Simulation summary

## inter-triangle Si-O bond of SiF-O at a corner of prism Si6O9 (other corners H, modelling SiO2), cleaved by HF in water, 3 further explicit waters, etchant at 1 mol/L, associative path
ωB97M-V/SMD//B3LYP-D4 results
remark: this method missed its lab check; in ωB97M-V/SMD it lies below a neighboring minimum, so is no barrier from that side
ΔG(TS3, H transfer) vs. separated reactants at 25 °C: 42.9 kJ/mol

## Ti-O bond-breaking reaction in wet etching of Ti silicate by aqueous H3PO4 (cluster model Ti(OSiH3)2(OH)-OSiH3), 3 further explicit waters, etchant at 1 mol/L, a path on which the metal first binds the new group
LC-ωPBE-D3(BJ)/SMD//B3LYP-D4 results
remark: this method missed its lab check; no saddle was found, so a constrained structure stands in for it; includes the metal's uptake of water; the metal may hold too few waters; forms with a further bridge, which can be much lower, were left out
relative Gibbs energy of TS3 (Ti-O scission, 25 °C, separated reactants = 0): 17.7 kJ/mol

## Si–H bond cleavage in the silicon cluster model SiH(SiH3)F-H by OH⁻ in aqueous solution, 3 further explicit waters, etchant at 1 mol/L, associative path
ωB97M-V/C-PCM//B3LYP-D4 results
remark: this method missed its lab check; in ωB97M-V/SMD it lies below a neighboring minimum, so is no barrier from that side
ΔG(TS3, H transfer) vs. separated reactants at 25 °C: 10.3 kJ/mol

## Ta–N bond cleavage in TaO(OH)2-NHTaO(OH)2 (a cluster model of an oxidized tantalum nitride surface) by H3PO4 in aqueous solution, 3 further explicit waters, etchant at 1 mol/L, a path on which the metal first binds the new group
ωB97M-V/C-PCM//B3LYP-D4 results
remark: this method missed its lab check; no saddle was found, so a constrained structure stands in for it; includes the metal's uptake of water; the metal may hold too few waters; forms with a further bridge, which can be much lower, were left out
relative Gibbs energy of TS3 (Ta-N scission, 25 °C, separated reactants = 0): -143.6 kJ/mol

## Si-Ge bond breaking by HF2⁻(aq) in SiGe modeled as a SiF3-Ge(GeH3)3 cluster, 3 further explicit waters, etchant at 1 mol/L, associative path
PBE0-D3(BJ)/SMD//B3LYP-D4 results
remark: this method missed its lab check; the vibrations don't confirm a saddle
relative Gibbs energy of TS3 (Si-Ge scission, 25 °C, separated reactants = 0): 11.3 kJ/mol

## the aqueous cleavage of the Si-N bond of Si(OH)3-NHSiH3 (a cluster model of silicon nitride) by OH⁻, 4 further explicit waters, etchant at 1 mol/L, associative path
ωB97M-V/SMD//B3LYP-D4 results
remark: this method missed its lab check; in ωB97M-V/SMD it lies below a neighboring minimum, so is no barrier from that side
Gibbs free energy of TS3 (Si-N bond cleavage and H transfer) relative to the separated reactants at 25 °C: 25.7 kJ/mol

## HF-mediated Si–O bond scission in the SiO2 model cluster Si(OH)2F-OSiH3 in water, 1 further explicit water, etchant at 1 mol/L, associative path
PBE0-D3(BJ)/SMD//B3LYP-D4 results
remark: this method missed its lab check; in ωB97M-V/SMD it lies below a neighboring minimum, so is no barrier from that side
relative Gibbs energy of TS3 (Si-O scission, 25 °C, separated reactants = 0): 38.3 kJ/mol

## splitting of the Si–N linkage of Si(NH2)F2-NHSiH3 (a molecular model of silicon nitride) by a pair of HF molecules in aqueous media, 3 further explicit waters, etchant at 1 mol/L, its parts already together, associative path
LC-ωPBE-D3(BJ)/SMD//B3LYP-D4 results
remark: this method missed its lab check; in ωB97M-V/SMD it lies below a neighboring minimum, so is no barrier from that side
Gibbs free energy change at 25 °C from the separated reactants to the third transition state (2 H transfers): -46.3 kJ/mol

## the aqueous cleavage of the Si-O bond of Si(CH2CH2CF3)(OH)2-OSiH3 (a cluster model of a low-k film or a silane's monolayer) by HF with H3O⁺, 3 further explicit waters, etchant at 1 mol/L, its parts already together, associative path
ωB97M-V/C-PCM//B3LYP-D4 results
remark: this method missed its lab check; in ωB97M-V/SMD it lies below a neighboring minimum, so is no barrier from that side
ΔG(TS3, H transfer) vs. separated reactants at 25 °C: 42.8 kJ/mol

## H3PO4-mediated Ga–P bond scission in the GaP model cluster Ga(OH)2(H2O)-PH2 in water, 2 further explicit waters, etchant at 1 mol/L, a path on which the metal first binds the new group
PBE0-D3(BJ)/SMD//B3LYP-D4 results
remark: this method missed its lab check; in ωB97M-V/SMD it lies below a neighboring minimum, so is no barrier from that side; includes the metal's uptake of water; the metal may hold too few waters
relative Gibbs energy of TS3 (Ga-P scission, 25 °C, separated reactants = 0): -22.1 kJ/mol

## the aqueous cleavage of the Si-O bond of Si(OSiH3)(OH)F-OSiH3 (a cluster model of SiO2) by H3PO4 with H3O⁺, 3 further explicit waters, etchant at 1 mol/L, its parts already together, associative path
r2SCAN-D4/SMD//B3LYP-D4 results
remark: this method missed its lab check; in ωB97M-V/SMD it lies below a neighboring minimum, so is no barrier from that side
relative Gibbs energy of TS3 (Si-O scission, 25 °C, separated reactants = 0): 67.0 kJ/mol

## the aqueous cleavage of the Si-N bond of Si(NHSiH3)F2-NHSiH3 (a cluster model of silicon nitride) by HF with HCl, 3 further explicit waters, etchant at 1 mol/L, its parts already together, associative path
ωB97M-V/C-PCM//B3LYP-D4 results
remark: this method missed its lab check
free energy of the Si–O bond-forming transition state TS3 relative to the isolated reactants at 25 °C: -19.8 kJ/mol
G(INT4, adduct) − G(separated reactants) at 25 °C: -82.7 kJ/mol
relative Gibbs energy of TS4 (hydrogen transfer, 25 °C, separated reactants taken as zero): -67.7 kJ/mol
free energy of intermediate 5 (adduct) at 25 °C with respect to the separated reactants: -71.6 kJ/mol
free energy of TS5 (Si-N bond breaking) at 25 °C with respect to the separated reactants: -22.5 kJ/mol
ΔG of the product complex vs. separated reactants (25 °C): -80.4 kJ/mol

## Si-H bond scission in Si(SiH3)2(OH)-H by OH⁻ and N(CH3)4⁺ in aqueous solution (model of silicon), 3 further explicit waters, etchant at 1 mol/L, its parts already together, associative path
LC-ωPBE-D3(BJ)/SMD//B3LYP-D4 results
remark: this method missed its lab check; in ωB97M-V/SMD it lies below a neighboring minimum, so is no barrier from that side
ΔG(TS3, H transfer) vs. separated reactants at 25 °C: 16.2 kJ/mol

## NH3-assisted hydrolysis of the Si–N bond in the silicon nitride cluster model Si(NHSiH3)F2-NHSiH3 in aqueous solution, 3 further explicit waters, etchant at 1 mol/L, associative path
PBE0-D3(BJ)/SMD//B3LYP-D4 results
remark: this method missed its lab check; in ωB97M-V/SMD it lies below a neighboring minimum, so is no barrier from that side
ΔG(TS3, H transfer) vs. separated reactants at 25 °C: 5.9 kJ/mol
G_rel of the 4th TS (Si–N bond-breaking step, 25 °C, separated reactants as reference): 13.9 kJ/mol

## HF-mediated Si–O bond scission in the SiO2 model cluster SiF3-OSi(OH)3 in water, 4 further explicit waters, etchant at 1 mol/L, associative path
LC-ωPBE-D3(BJ)/SMD//B3LYP-D4 results
remark: this method missed its lab check; in ωB97M-V/SMD it lies below a neighboring minimum, so is no barrier from that side
ΔG(TS3, H transfer) vs. separated reactants at 25 °C: -3.5 kJ/mol

## aqueous hydrolysis of the silicon model compound Si(SiH3)F2-SiH3 at the Si-Si bond, 6 further explicit waters, in pure water, associative path
ωB97M-V/SMD//B3LYP-D4 results
remark: this method missed its lab check; in ωB97M-V/SMD it lies below a neighboring minimum, so is no barrier from that side
Gibbs free energy change at 25 °C from the separated reactants to the third transition state (2 H transfers): 60.6 kJ/mol

## HF-mediated Ga–As bond scission in the GaAs model cluster Ga(OH)2(H2O)-AsH2 in water, 2 further explicit waters, etchant at 1 mol/L, a path on which the metal first binds the new group
r2SCAN-D4/SMD//B3LYP-D4 results
remark: this method missed its lab check; in ωB97M-V/SMD it lies below a neighboring minimum, so is no barrier from that side; includes the metal's uptake of water; the metal may hold too few waters
relative Gibbs energy of TS3 (Ga-As scission, 25 °C, separated reactants = 0): -9.4 kJ/mol

## the aqueous oxidation of the Ge-Si bond of GeH3-SiH3 (a cluster model of SiGe) by H2O2 with F⁻, 3 further explicit waters, etchant at 1 mol/L, its parts already together, multistep oxidation
ωB97M-V/SMD//B3LYP-D4 results
remark: this method missed its lab check; no saddle was found, so a constrained structure stands in for it; in ωB97M-V/SMD it lies below a neighboring minimum, so is no barrier from that side
free energy of the Si–O bond-forming transition state TS3 relative to the isolated reactants at 25 °C: 50.1 kJ/mol

## aqueous etching of the Si-P bond in a SiF3-PH2 cluster modelling P-doped silicon by anionic OH⁻, 3 further explicit waters, etchant at 1 mol/L, associative path
ωB97M-V/C-PCM//B3LYP-D4 results
remark: this method missed its lab check; in ωB97M-V/SMD it lies below a neighboring minimum, so is no barrier from that side
ΔG(TS3, H transfer) vs. separated reactants at 25 °C: -47.3 kJ/mol

## attack of aqueous F⁻, accompanied by NH4⁺, on SiGe (modeled by the SiH2(GeH3)-GeH3 cluster) with rupture of the Si–Ge bond, 3 further explicit waters, etchant at 1 mol/L, its parts already together, associative path
ωB97M-V/SMD//B3LYP-D4 results
remark: this method missed its lab check; no saddle was found, so a constrained structure stands in for it
free energy of the Si–O bond-forming transition state TS3 relative to the isolated reactants at 25 °C: 70.9 kJ/mol

## the aqueous cleavage of the Si-Ge bond of Si(OH)-Ge at a corner of a ten-atom cage cut from silicon and capped with H, as on a (111) face, with Si elsewhere (a cluster model of SiGe) by HF, 3 further explicit waters, etchant at 1 mol/L, associative path
PBE0-D3(BJ)/SMD//B3LYP-D4 results
remark: this method missed its lab check; in ωB97M-V/SMD it lies below a neighboring minimum, so is no barrier from that side
ΔG(TS3, H transfer) vs. separated reactants at 25 °C: 58.5 kJ/mol

## Si–Si bond rupture in aqueous medium with F⁻ as the etching species (silicon represented by the cluster Si(SiH3)(OH)2–SiH3), 4 further explicit waters, etchant at 1 mol/L, associative path
ωB97M-V/C-PCM//B3LYP-D4 results
remark: this method missed its lab check; in ωB97M-V/SMD it lies below a neighboring minimum, so is no barrier from that side
ΔG(TS3, H transfer) vs. separated reactants at 25 °C: 12.8 kJ/mol

## aqueous H2O2 oxidation, with NH3 participating, of the Ge–Si bond in a cluster mimicking SiGe (Ge(SiH3)(OH)2-SiH3), 3 further explicit waters, etchant at 1 mol/L, its parts already together, multistep oxidation
PBE0-D3(BJ)/SMD//B3LYP-D4 results
remark: this method missed its lab check
Gibbs energy of the third transition state relative to the separated reactants (Ge-O forms, O-O breaks and H transfer, 25 °C): 52.5 kJ/mol

## HF-induced splitting of the Si–N bond in a water-solvated silicon nitride cluster (SiF3-NHSiF3), 3 further explicit waters, etchant at 1 mol/L, associative path
ωB97M-V/SMD//B3LYP-D4 results
remark: this method missed its lab check; in ωB97M-V/SMD it lies below a neighboring minimum, so is no barrier from that side
ΔG(TS3, H transfer) vs. separated reactants at 25 °C: 0.2 kJ/mol

## the aqueous cleavage of the Si-O bond of Si(OH)3-OB(OH)3⁻ (a cluster model of borosilicate glass) by HF2⁻ with NH4⁺, 3 further explicit waters, etchant at 1 mol/L, its parts already together, associative path
r2SCAN-D4/SMD//B3LYP-D4 results
remark: this method missed its lab check; in ωB97M-V/SMD it lies below a neighboring minimum, so is no barrier from that side
relative Gibbs energy of TS3 (Si-O scission, 25 °C, separated reactants = 0): 6.5 kJ/mol